Task: estimate the HSE06-D3(BJ)//r²SCAN+rVV10 with a ωB97M-V cluster correction result for the reaction O-SiH2(NEt2)* + N2H4 → O-SiH2(NHNH2)* + HNEt2 (co-reactant's ligand exchange; following O-H* + SiH2(NEt2)2 → O-SiH2(NEt2)* + HNEt2; the grafted Si is bonded to one O of the surface) on α-cristobalite SiO2(101) surface with 4.9 single silanol groups/nm² (1.63 nm² cell) (remark: not checked against measurements; the by-product is still bonded).
Answer: energy of the adsorbed products relative to the separated reactants, prior to desorption -0.07 eV and ΔE for desorption of the volatile product 0.21 eV

Task: estimate the rev-vdW-DF2//r²SCAN+rVV10 result for the reaction CH3* + H* → CH4(g) (recombinative desorption) at two bonded surface atoms (Ga-CH3 and As-H) on otherwise clean GaAs(110), strained by +3.0% in its plane (1.44 nm² cell) (remark: not checked against measurements).
Answer: ΔE_rxn (separated products) -0.23 eV, reaction energy, final state = products on the surface before desorption -0.38 eV and energy cost of desorbing the gaseous product from the surface 0.15 eV

Task: estimate the r²SCAN+rVV10//rev-vdW-DF2 result for the reaction C2H2* → 2 CH* on Si-terminated ZrSi2(021) (axes c < a < b) (remark: not checked against measurements).
Answer: reaction energy for separately adsorbed reactants and products -0.70 eV

Task: estimate the r²SCAN+rVV10//rev-vdW-DF2 result for CH3CHCH* dissociation to CH3CCH* + H* on the RuAl(110) surface exposing both Al and Ru (remark: not checked against measurements; the slab's lower magnetic state isn't used).
Answer: reaction energy for separately adsorbed reactants and products -0.94 eV

Q: What does rev-vdW-DF2//r²SCAN+rVV10 give for the etch step (*N)2(*NH)Si(OH) + H2O(g) → (*N)2Si(OH)2···*NH2 (H2O adding across the Si-N back bond (to *NH), with a neighbouring group of the surface as the proton's relay) on NH2/NH-terminated a-Si3N4 (4.3 NH2 nm⁻², 4.3 NH nm⁻²) (at the Si that starts bonded to O at 1.64, N at 1.71, N at 1.79 and N at 1.86 Å, 1.16 nm² cell) (remark: not checked against measurements; its edge-sharing tetrahedra may be unusually reactive; one patch of a glass that a learned potential made; one site of one small amorphous model; other bonds change too; the surface is metastable, as it has a lower form)?
A: The energy of reaction (infinitely separated reactants to product) is -2.34 eV.

Task: estimate the r²SCAN+rVV10 result for the reaction La-O + H2 → La-H + H-O of one molecule with one La-O bond in vitreous La2Si2O7 (lowest found in a search over such bonds) (remark: this method missed its lab check on reaction energies; a learned potential made the glass; the search is unsure in glasses with a metal; the attacked bond doesn't fully break).
Answer: reaction energy relative to the gas-phase molecule and the pristine glass (negative = exothermic) -0.24 eV

Q: What does optB88-vdW//rev-vdW-DF2 give for the reaction Ru(chd)(CO)3* + O* → Ru(cyclo[CH2CHCHCHCHCH])(CO)3* + OH* on Ru(10-11) (chd: 1,3-cyclohexadiene) (remark: this method puts whole depositions too far uphill; an adsorbate's ring lies on the surface, and has nearly left its metal)?
A: The reaction energy for separately adsorbed reactants and products is -0.25 eV.

Q: What does RPBE//rev-vdW-DF2 give for the reaction HCOOH* → HCO* + OH* on Ir(111) precovered with 1.2 (EtCp) per nm² (1.61 nm² cell) (remark: not checked against measurements)?
A: The reaction energy for separately adsorbed reactants and products is 0.26 eV.

Task: estimate the RPBE//rev-vdW-DF2 result for CHC* dissociation to C2* + H* on the Ti5Si3(0001) surface exposing both Si and Ti (remark: not checked against measurements; the program warned about an electronic state; an adsorbed atom has sunk below the surface).
Answer: reaction energy for separately adsorbed reactants and products -0.96 eV

Q: What does rev-vdW-DF2 give for the bond-breaking step HCHO* → CH2* + oxygen adatom on molybdenum (110) with a preadsorbed (CH3)3CN density of 2.9 nm⁻² (1.75 nm² cell) (remark: not checked against measurements)?
A: The reaction energy for separately adsorbed reactants and products is -1.72 eV.

Task: estimate the r²SCAN+rVV10 result for the etch step *TiF + *O + HF(g) + H2O(g) → *TiF-F + *O-H + H2O(g) (HF splitting its H-F bond over TiF and O, with H2O as the proton's relay) on fluorinated rutile TiO2(110), with 5.2 terminal F and 5.2 bridging F per nm² (1.15 nm² cell) (remark: not checked against measurements; an adsorbed atom ends beneath the surface; other bonds change too; sensitive to the slab's thickness; the surface is metastable, as it has a lower form).
Answer: reaction energy from the separated reactants to the separated products, at the best site found 0.07 eV

Task: estimate the HSE06-D3(BJ)//r²SCAN+rVV10 result for the reaction GaCl2* → GaCl* + Cl* (decomposition of an adsorbed fragment; the group's Cl moves to a surface Ge atom that is two bonds from its site, and its Ga atom bonds to a surface Ge atom that is two bonds from its site) at the two atoms of one dimer (Ge-GaCl2 and Ge-Cl) on otherwise uncovered germanium (001) surface with 2×1 periodicity (2.56 nm² cell) (remark: not checked against measurements).
Answer: E_rxn to the product, at the best site located -0.24 eV

Task: estimate the optB88-vdW//rev-vdW-DF2 result for hydrogen loss from adsorbed SiH3CH3 (SiH3CH3* → SiH2CH3* + H*) on the Ni/Si-terminated NiSi(010) slab with bulk axes b < a < c (remark: not checked against measurements; a bond is so stretched that an adsorbate may be little more than its pieces).
Answer: reaction energy for separately adsorbed reactants and products -0.65 eV

Q: What does PBE0-D3(BJ) on r²SCAN+rVV10 geometries give for the reaction W-O + HF → W-F + H-O of one molecule with one W-O bond in vitreous WO3 (at one 1.76 Å bond picked for a low product, with the attacked W bonded to 5 O, and the leaving O to 2 W at an angle of 126° to the bond) (remark: the same calculation in r2SCAN+rVV10 missed its lab check on reaction energies; a learned potential made the glass; its cells are open ones, with large voids; the search is unsure in glasses with a metal; the molecule falls apart with no barrier)?
A: The reaction energy relative to the gas-phase molecule and the pristine glass (negative = exothermic) is -1.00 eV.

Q: What does optB88-vdW//rev-vdW-DF2 give for the elementary step SiI* → I* + Si* on the Si-terminated Mo5Si3(110) slab (remark: not checked against measurements)?
A: The reaction energy for separately adsorbed reactants and products is -0.33 eV.

Task: estimate the optB88-vdW//rev-vdW-DF2 result for the elementary step NH3* → NH2* + H* on RuSi(110) (CsCl structure, Ru/Si termination) precovered with 6.2 N nm⁻² (0.97 nm² cell) (remark: not checked against measurements; the surface itself rearranges; an adsorbed state may be short-lived).
Answer: reaction energy for separately adsorbed reactants and products 0.55 eV